Relaxed structures from a DFT study of As on N's site at the threading edge (a-type) dislocation in AlN (P63mc)

They can include metastable forms and reference structures, such as a clean host or a free molecule. Learned potentials proposed many of the starting structures, and made any amorphous part.

The defect in the perfect supercell (Al336AsN335, charge +1, net moment 1 μB), relaxed in r2SCAN:
672
Lattice="17.088 -18.8346 0 20.1949 18.8346 0 0 0 9.9566" pbc="T T T"
Al 16.782 -16.865 0.085
Al 1.553 -1.248 0.091
Al 3.413 1.971 0.084
N 15.514 -14.331 1.885
N 18.642 -14.34 1.882
N 21.769 -14.33 1.885
N 10.866 -11.655 1.883
N 17.084 -11.652 1.885
N 20.2 -11.652 1.885
N 13.969 -11.647 1.884
N 23.314 -11.646 1.884
N 9.317 -8.968 1.882
N 12.422 -8.962 1.883
N 15.532 -8.964 1.882
N 18.642 -8.964 1.883
N 21.752 -8.963 1.882
N 24.862 -8.961 1.882
N 7.767 -6.281 1.883
N 10.872 -6.276 1.882
N 13.98 -6.275 1.882
N 17.088 -6.276 1.881
N 20.196 -6.276 1.881
N 23.304 -6.275 1.881
N 26.411 -6.275 1.881
N 29.517 -6.278 1.882
N 6.216 -3.593 1.886
N 9.322 -3.587 1.884
N 12.429 -3.587 1.882
N 15.536 -3.587 1.881
N 18.642 -3.587 1.881
N 21.748 -3.587 1.881
N 24.855 -3.587 1.881
N 27.961 -3.587 1.882
N 31.067 -3.589 1.883
N 4.668 -0.901 1.884
N 7.774 -0.895 1.885
N 10.88 -0.896 1.883
N 13.985 -0.897 1.881
N 17.09 -0.897 1.88
N 20.195 -0.898 1.88
N 23.3 -0.897 1.88
N 26.405 -0.897 1.881
N 29.51 -0.897 1.883
N 32.615 -0.896 1.886
N 35.722 -0.902 1.884
N 6.24 1.803 1.885
N 9.337 1.798 1.884
N 12.437 1.795 1.882
N 15.539 1.793 1.881
N 18.643 1.792 1.88
N 21.747 1.792 1.88
N 24.851 1.793 1.881
N 27.953 1.794 1.882
N 31.053 1.797 1.884
N 34.149 1.802 1.885
N 7.782 4.493 1.885
N 10.884 4.488 1.882
N 13.986 4.484 1.881
N 17.09 4.482 1.881
N 20.195 4.481 1.881
N 23.299 4.481 1.881
N 26.403 4.483 1.881
N 29.506 4.486 1.883
N 32.608 4.492 1.885
N 9.33 7.181 1.882
N 12.433 7.177 1.881
N 15.536 7.171 1.881
N 18.642 7.169 1.881
N 21.747 7.169 1.881
N 24.853 7.17 1.882
N 27.958 7.173 1.882
N 10.879 9.869 1.881
N 13.983 9.864 1.882
N 17.087 9.857 1.882
N 20.194 9.855 1.883
N 23.301 9.855 1.883
N 26.408 9.858 1.883
N 18.637 12.54 1.885
N 21.748 12.54 1.886
N 24.858 12.541 1.885
N 15.533 12.552 1.883
N 17.085 15.24 1.886
N 20.188 15.22 1.887
N 23.308 15.22 1.887
N 17.048 -17.017 1.955
N 1.553 -0.945 1.961
N 3.146 1.817 1.954
Al 13.96 -15.235 2.477
Al 17.076 -15.19 2.488
Al 20.207 -15.189 2.488
Al 12.416 -12.546 2.474
Al 15.522 -12.531 2.478
Al 18.642 -12.534 2.473
Al 21.762 -12.53 2.478
Al 10.87 -9.861 2.472
Al 13.975 -9.852 2.474
Al 17.086 -9.852 2.473
Al 20.198 -9.852 2.473
Al 23.309 -9.851 2.473
Al 26.414 -9.859 2.472
Al 9.323 -7.176 2.472
Al 12.427 -7.169 2.472
Al 15.534 -7.168 2.471
Al 18.642 -7.167 2.471
Al 21.75 -7.167 2.471
Al 24.858 -7.168 2.471
Al 27.962 -7.173 2.471
Al 4.675 -4.508 2.479
Al 7.775 -4.491 2.474
Al 10.879 -4.484 2.472
Al 13.984 -4.482 2.471
Al 17.09 -4.481 2.471
Al 20.195 -4.481 2.47
Al 23.301 -4.481 2.47
Al 26.407 -4.482 2.471
Al 29.511 -4.486 2.472
Al 3.149 -1.833 2.492
Al 6.232 -1.803 2.474
Al 9.332 -1.796 2.473
Al 12.435 -1.794 2.471
Al 15.538 -1.793 2.47
Al 18.643 -1.793 2.47
Al 21.747 -1.793 2.47
Al 24.852 -1.794 2.47
Al 27.955 -1.795 2.471
Al 31.057 -1.797 2.473
Al 34.157 -1.805 2.474
Al 1.553 0.897 2.467
Al 4.716 0.88 2.489
Al 7.796 0.897 2.478
Al 10.891 0.897 2.473
Al 13.99 0.896 2.471
Al 17.092 0.896 2.47
Al 20.195 0.895 2.47
Al 23.298 0.895 2.47
Al 26.4 0.895 2.471
Al 29.499 0.896 2.474
Al 32.594 0.896 2.478
Al 35.674 0.879 2.489
Al 6.235 3.601 2.477
Al 9.337 3.593 2.474
Al 12.437 3.588 2.472
Al 15.539 3.585 2.471
Al 18.642 3.584 2.47
Al 21.747 3.584 2.47
Al 24.85 3.585 2.471
Al 27.953 3.587 2.472
Al 31.054 3.591 2.474
Al 7.78 6.29 2.474
Al 10.882 6.282 2.472
Al 13.985 6.276 2.471
Al 17.089 6.273 2.471
Al 20.194 6.271 2.471
Al 23.3 6.272 2.471
Al 26.405 6.274 2.472
Al 29.508 6.279 2.473
Al 12.43 8.969 2.471
Al 15.532 8.962 2.472
Al 18.639 8.959 2.472
Al 21.747 8.958 2.473
Al 24.855 8.96 2.473
Al 27.962 8.965 2.473
Al 17.08 11.646 2.474
Al 20.191 11.643 2.475
Al 23.304 11.643 2.475
Al 26.415 11.647 2.474
Al 13.978 11.656 2.472
Al 15.526 14.342 2.474
Al 18.626 14.325 2.479
Al 21.748 14.326 2.479
Al 20.152 17.001 2.492
N 13.974 -15.242 4.376
N 17.08 -15.207 4.372
N 20.203 -15.207 4.371
N 12.423 -12.551 4.373
N 15.528 -12.54 4.375
N 18.642 -12.546 4.376
N 21.756 -12.54 4.375
N 10.873 -9.863 4.372
N 13.978 -9.856 4.372
N 17.087 -9.858 4.372
N 20.196 -9.858 4.372
N 23.306 -9.855 4.371
N 26.412 -9.862 4.371
N 9.322 -7.175 4.372
N 12.427 -7.17 4.371
N 15.535 -7.17 4.371
N 18.642 -7.17 4.371
N 21.749 -7.17 4.37
N 24.857 -7.17 4.37
N 27.962 -7.174 4.37
N 4.67 -4.498 4.377
N 7.772 -4.487 4.373
N 10.877 -4.483 4.371
N 13.983 -4.482 4.37
N 17.089 -4.482 4.37
N 20.195 -4.482 4.37
N 23.301 -4.482 4.37
N 26.408 -4.483 4.37
N 29.513 -4.485 4.371
N 3.136 -1.819 4.375
N 6.222 -1.798 4.377
N 9.327 -1.795 4.373
N 12.432 -1.794 4.371
N 15.537 -1.794 4.37
N 18.642 -1.794 4.369
N 21.748 -1.794 4.369
N 24.853 -1.794 4.37
N 27.958 -1.794 4.371
N 31.063 -1.796 4.373
N 34.167 -1.799 4.377
N 4.698 0.885 4.372
N 7.785 0.896 4.375
N 10.885 0.896 4.372
N 13.987 0.896 4.37
N 17.09 0.896 4.369
N 20.195 0.895 4.369
N 23.299 0.895 4.37
N 26.403 0.895 4.37
N 29.505 0.895 4.372
N 32.605 0.895 4.376
N 35.692 0.885 4.373
N 6.222 3.593 4.376
N 9.329 3.59 4.373
N 12.433 3.587 4.371
N 15.537 3.586 4.37
N 18.642 3.585 4.37
N 21.747 3.585 4.37
N 24.852 3.585 4.37
N 27.957 3.587 4.371
N 31.062 3.589 4.373
N 7.773 6.284 4.373
N 10.878 6.28 4.371
N 13.982 6.277 4.37
N 17.088 6.275 4.37
N 20.194 6.274 4.37
N 23.301 6.274 4.37
N 26.407 6.276 4.371
N 29.513 6.278 4.372
N 12.428 8.969 4.371
N 15.532 8.964 4.371
N 18.64 8.963 4.371
N 21.748 8.963 4.372
N 24.855 8.964 4.372
N 27.963 8.966 4.371
N 13.979 11.657 4.371
N 17.082 11.651 4.372
N 20.193 11.651 4.374
N 23.303 11.651 4.374
N 26.413 11.652 4.373
N 15.529 14.346 4.373
N 18.632 14.336 4.376
N 21.748 14.341 4.378
N 20.165 17.015 4.375
N 1.554 0.898 4.452
Al 17.014 -16.997 4.887
Al 1.553 -0.98 4.888
Al 3.181 1.838 4.886
Al 15.511 -14.323 4.969
Al 18.642 -14.326 4.976
Al 21.772 -14.323 4.969
Al 10.866 -11.655 4.962
Al 13.969 -11.644 4.962
Al 17.085 -11.644 4.964
Al 20.199 -11.644 4.964
Al 23.315 -11.643 4.962
Al 9.318 -8.969 4.961
Al 12.423 -8.961 4.961
Al 15.532 -8.96 4.961
Al 18.642 -8.959 4.961
Al 21.752 -8.959 4.961
Al 24.862 -8.96 4.96
Al 7.77 -6.283 4.962
Al 10.875 -6.276 4.961
Al 13.981 -6.274 4.96
Al 17.089 -6.273 4.96
Al 20.196 -6.273 4.96
Al 23.303 -6.273 4.96
Al 26.41 -6.274 4.96
Al 29.514 -6.279 4.961
Al 6.223 -3.596 4.965
Al 9.327 -3.589 4.962
Al 12.432 -3.586 4.96
Al 15.537 -3.585 4.96
Al 18.643 -3.585 4.959
Al 21.748 -3.585 4.959
Al 24.854 -3.586 4.96
Al 27.959 -3.588 4.96
Al 31.062 -3.591 4.962
Al 4.68 -0.907 4.978
Al 7.781 -0.899 4.964
Al 10.883 -0.897 4.962
Al 13.987 -0.897 4.96
Al 17.091 -0.897 4.959
Al 20.195 -0.897 4.959
Al 23.299 -0.897 4.959
Al 26.403 -0.897 4.96
Al 29.506 -0.898 4.962
Al 32.608 -0.901 4.965
Al 35.709 -0.908 4.978
Al 6.248 1.802 4.969
Al 9.341 1.798 4.962
Al 12.439 1.795 4.96
Al 15.54 1.793 4.96
Al 18.643 1.792 4.959
Al 21.747 1.792 4.959
Al 24.85 1.792 4.96
Al 27.951 1.794 4.961
Al 31.049 1.796 4.963
Al 34.142 1.801 4.969
Al 7.783 4.494 4.963
Al 10.885 4.489 4.961
Al 13.987 4.484 4.96
Al 17.09 4.481 4.96
Al 20.194 4.48 4.96
Al 23.299 4.48 4.96
Al 26.402 4.482 4.96
Al 29.505 4.486 4.962
Al 32.607 4.493 4.963
Al 9.33 7.182 4.961
Al 12.433 7.176 4.96
Al 15.536 7.171 4.96
Al 18.641 7.168 4.96
Al 21.747 7.167 4.961
Al 24.853 7.169 4.961
Al 27.958 7.173 4.961
Al 10.878 9.869 4.96
Al 13.981 9.863 4.96
Al 17.085 9.855 4.961
Al 20.193 9.854 4.962
Al 23.301 9.854 4.962
Al 26.409 9.857 4.962
Al 15.53 12.55 4.962
Al 18.635 12.537 4.963
Al 21.748 12.538 4.964
Al 24.86 12.538 4.963
Al 17.078 15.237 4.965
Al 20.184 15.214 4.971
Al 23.312 15.214 4.971
N 17.035 -17.009 6.792
N 1.553 -0.953 6.796
N 3.16 1.826 6.791
N 18.642 -14.351 6.879
N 15.518 -14.335 6.865
N 21.765 -14.334 6.864
N 10.866 -11.655 6.861
N 17.087 -11.654 6.864
N 20.197 -11.654 6.863
N 13.97 -11.648 6.86
N 23.313 -11.647 6.86
N 9.317 -8.968 6.86
N 12.422 -8.963 6.86
N 15.533 -8.964 6.861
N 18.642 -8.964 6.861
N 21.751 -8.964 6.861
N 24.862 -8.962 6.859
N 7.767 -6.28 6.862
N 10.872 -6.276 6.86
N 13.98 -6.276 6.86
N 17.088 -6.276 6.86
N 20.196 -6.276 6.859
N 23.303 -6.275 6.859
N 26.411 -6.275 6.859
N 29.517 -6.278 6.86
N 6.216 -3.59 6.864
N 9.322 -3.587 6.861
N 12.429 -3.587 6.86
N 15.536 -3.587 6.859
N 18.642 -3.587 6.859
N 21.748 -3.587 6.859
N 24.855 -3.587 6.859
N 27.961 -3.587 6.86
N 31.067 -3.589 6.861
N 4.658 -0.895 6.88
N 7.771 -0.896 6.864
N 10.879 -0.896 6.861
N 13.984 -0.897 6.859
N 17.09 -0.897 6.859
N 20.195 -0.898 6.858
N 23.3 -0.898 6.859
N 26.406 -0.897 6.859
N 29.511 -0.897 6.861
N 32.618 -0.898 6.864
N 35.731 -0.895 6.881
Al 1.554 0.902 6.868
N 6.235 1.802 6.865
N 9.336 1.798 6.86
N 12.437 1.795 6.859
N 15.539 1.793 6.859
N 18.643 1.792 6.858
N 21.747 1.792 6.858
N 24.851 1.793 6.859
N 27.953 1.794 6.859
N 31.054 1.797 6.86
N 34.155 1.801 6.865
N 7.781 4.493 6.862
N 10.884 4.488 6.86
N 13.986 4.484 6.859
N 17.09 4.482 6.859
N 20.195 4.481 6.859
N 23.299 4.481 6.859
N 26.403 4.483 6.86
N 29.507 4.486 6.861
N 32.609 4.492 6.863
N 9.329 7.181 6.86
N 12.433 7.177 6.86
N 15.536 7.172 6.859
N 18.641 7.169 6.859
N 21.747 7.169 6.86
N 24.853 7.17 6.86
N 27.958 7.173 6.86
N 10.878 9.869 6.86
N 13.983 9.865 6.86
N 17.087 9.857 6.86
N 20.194 9.856 6.861
N 23.301 9.856 6.861
N 26.408 9.859 6.86
N 18.638 12.541 6.861
N 21.748 12.541 6.863
N 24.858 12.542 6.861
N 15.534 12.553 6.861
N 17.085 15.244 6.864
N 20.191 15.227 6.867
N 23.305 15.227 6.867
Al 15.523 -12.533 7.449
Al 21.761 -12.532 7.449
Al 13.975 -9.852 7.45
Al 23.309 -9.851 7.449
Al 26.414 -9.859 7.449
Al 12.427 -7.169 7.45
Al 15.535 -7.168 7.45
Al 18.642 -7.168 7.449
Al 21.75 -7.168 7.449
Al 24.858 -7.168 7.449
Al 27.962 -7.173 7.449
Al 13.984 -4.482 7.449
Al 17.089 -4.481 7.449
Al 20.195 -4.481 7.449
Al 23.301 -4.481 7.449
Al 26.407 -4.482 7.449
Al 29.511 -4.486 7.45
Al 12.434 -1.794 7.45
Al 15.538 -1.793 7.449
Al 18.643 -1.793 7.448
Al 21.747 -1.793 7.448
Al 24.852 -1.794 7.449
Al 27.956 -1.795 7.45
Al 7.794 0.897 7.45
Al 10.89 0.897 7.45
Al 13.99 0.896 7.449
Al 17.092 0.896 7.448
Al 20.195 0.895 7.448
Al 23.298 0.895 7.448
Al 26.4 0.895 7.449
Al 29.5 0.896 7.45
Al 32.596 0.896 7.45
Al 12.437 3.588 7.449
Al 15.539 3.585 7.449
Al 18.642 3.584 7.448
Al 21.747 3.584 7.449
Al 24.85 3.585 7.449
Al 27.953 3.587 7.45
Al 10.882 6.282 7.45
Al 13.985 6.276 7.449
Al 17.088 6.273 7.449
Al 20.194 6.272 7.449
Al 23.3 6.272 7.449
Al 26.405 6.274 7.449
Al 29.509 6.279 7.45
Al 12.43 8.969 7.449
Al 15.533 8.962 7.449
Al 18.639 8.959 7.45
Al 21.747 8.958 7.45
Al 24.855 8.96 7.45
Al 27.962 8.965 7.45
Al 13.978 11.656 7.45
Al 13.961 -15.235 7.452
Al 17.069 -15.223 7.453
Al 20.215 -15.223 7.453
Al 12.417 -12.546 7.451
Al 18.642 -12.54 7.458
Al 10.87 -9.861 7.45
Al 17.087 -9.854 7.451
Al 20.197 -9.853 7.451
Al 9.322 -7.176 7.45
Al 4.673 -4.506 7.451
Al 7.775 -4.489 7.452
Al 10.878 -4.484 7.45
Al 3.117 -1.82 7.456
Al 6.227 -1.8 7.459
Al 9.331 -1.796 7.452
Al 31.059 -1.798 7.452
Al 34.162 -1.801 7.459
Al 4.69 0.903 7.453
Al 35.7 0.903 7.454
Al 6.235 3.601 7.452
Al 9.336 3.593 7.45
Al 31.054 3.591 7.451
Al 7.779 6.29 7.45
Al 17.081 11.646 7.45
Al 20.191 11.643 7.451
Al 23.304 11.644 7.451
Al 26.414 11.648 7.451
Al 15.526 14.344 7.452
Al 18.628 14.328 7.451
Al 21.748 14.327 7.454
Al 20.184 17.014 7.456
N 15.514 -12.508 9.348
N 21.77 -12.507 9.348
N 10.872 -9.861 9.35
N 26.413 -9.859 9.349
N 13.973 -9.846 9.349
N 23.311 -9.845 9.349
N 9.324 -7.176 9.35
N 12.427 -7.168 9.349
N 15.535 -7.168 9.349
N 18.642 -7.168 9.349
N 21.749 -7.168 9.349
N 24.858 -7.167 9.348
N 27.962 -7.173 9.349
N 4.69 -4.527 9.349
N 10.878 -4.483 9.349
N 13.983 -4.482 9.349
N 17.089 -4.482 9.348
N 20.195 -4.481 9.348
N 23.301 -4.481 9.348
N 26.407 -4.482 9.348
N 29.511 -4.486 9.349
N 12.434 -1.794 9.349
N 15.538 -1.794 9.348
N 18.642 -1.794 9.348
N 21.747 -1.793 9.348
N 24.852 -1.794 9.348
N 27.956 -1.795 9.349
As 1.553 0.895 9.316
N 7.82 0.893 9.348
N 10.896 0.895 9.349
N 13.99 0.896 9.348
N 17.091 0.895 9.348
N 20.195 0.895 9.347
N 23.298 0.895 9.348
N 26.399 0.895 9.348
N 29.494 0.895 9.349
N 32.57 0.891 9.348
N 12.436 3.587 9.349
N 15.538 3.586 9.348
N 18.642 3.585 9.348
N 21.747 3.585 9.348
N 24.851 3.585 9.348
N 27.954 3.586 9.349
N 10.88 6.281 9.349
N 13.983 6.276 9.348
N 17.088 6.274 9.348
N 20.194 6.273 9.348
N 23.3 6.273 9.349
N 26.406 6.275 9.349
N 29.511 6.279 9.35
N 12.428 8.969 9.349
N 15.531 8.961 9.349
N 18.638 8.96 9.349
N 21.748 8.96 9.35
N 24.857 8.961 9.35
N 27.964 8.964 9.349
N 17.076 11.642 9.349
N 26.42 11.643 9.35
N 13.977 11.656 9.349
N 18.611 14.307 9.349
N 13.956 -15.232 9.357
N 17.024 -15.157 9.358
N 20.26 -15.156 9.358
N 12.418 -12.545 9.351
N 18.642 -12.541 9.355
N 17.088 -9.853 9.351
N 20.196 -9.853 9.35
N 7.776 -4.489 9.351
N 3.152 -1.894 9.36
N 6.226 -1.8 9.356
N 9.331 -1.797 9.351
N 31.058 -1.799 9.351
N 34.163 -1.801 9.356
N 4.772 0.908 9.358
N 35.618 0.908 9.358
N 6.24 3.603 9.356
N 9.336 3.591 9.351
N 31.054 3.59 9.351
N 7.778 6.291 9.351
N 20.19 11.644 9.352
N 23.306 11.644 9.352
N 15.525 14.344 9.351
N 21.748 14.32 9.358
N 20.15 16.94 9.36
Al 15.475 -14.272 9.942
Al 18.642 -14.331 9.939
Al 21.808 -14.271 9.942
Al 10.862 -11.651 9.94
Al 13.959 -11.628 9.942
Al 17.084 -11.639 9.94
Al 20.2 -11.639 9.94
Al 23.325 -11.627 9.941
Al 9.318 -8.968 9.939
Al 12.42 -8.956 9.94
Al 15.531 -8.957 9.939
Al 18.642 -8.956 9.939
Al 21.753 -8.956 9.939
Al 24.865 -8.955 9.939
Al 7.772 -6.285 9.94
Al 10.875 -6.275 9.939
Al 13.981 -6.273 9.938
Al 17.089 -6.272 9.938
Al 20.196 -6.271 9.938
Al 23.304 -6.272 9.938
Al 26.411 -6.273 9.938
Al 29.514 -6.279 9.939
Al 6.227 -3.6 9.942
Al 9.329 -3.59 9.94
Al 12.433 -3.587 9.939
Al 15.537 -3.585 9.938
Al 18.643 -3.585 9.938
Al 21.748 -3.585 9.938
Al 24.854 -3.586 9.938
Al 27.958 -3.588 9.939
Al 31.06 -3.593 9.94
Al 4.676 -0.906 9.941
Al 7.786 -0.901 9.941
Al 10.886 -0.897 9.939
Al 13.988 -0.897 9.938
Al 17.091 -0.897 9.937
Al 20.195 -0.897 9.937
Al 23.299 -0.897 9.937
Al 26.402 -0.898 9.938
Al 29.503 -0.899 9.939
Al 32.603 -0.903 9.941
Al 35.714 -0.906 9.941
Al 6.311 1.807 9.942
Al 9.36 1.799 9.941
Al 12.445 1.795 9.939
Al 15.542 1.793 9.938
Al 18.643 1.792 9.938
Al 21.746 1.791 9.938
Al 24.848 1.792 9.938
Al 27.945 1.794 9.939
Al 31.03 1.797 9.942
Al 34.079 1.806 9.942
Al 7.798 4.502 9.943
Al 10.89 4.49 9.94
Al 13.989 4.484 9.938
Al 17.091 4.481 9.938
Al 20.194 4.479 9.938
Al 23.298 4.48 9.938
Al 26.401 4.482 9.939
Al 29.5 4.488 9.94
Al 32.593 4.501 9.943
Al 9.334 7.186 9.94
Al 12.434 7.177 9.939
Al 15.536 7.169 9.939
Al 18.641 7.166 9.939
Al 21.747 7.165 9.939
Al 24.852 7.167 9.939
Al 27.957 7.172 9.939
Al 20.192 9.848 9.94
Al 23.302 9.848 9.94
Al 10.879 9.87 9.939
Al 13.981 9.862 9.939
Al 17.083 9.85 9.94
Al 26.411 9.852 9.94
Al 15.528 12.547 9.939
Al 18.626 12.52 9.942
Al 21.747 12.522 9.944
Al 24.869 12.521 9.942
Al 17.074 15.233 9.941
Al 20.157 15.157 9.944
Al 23.339 15.157 9.944
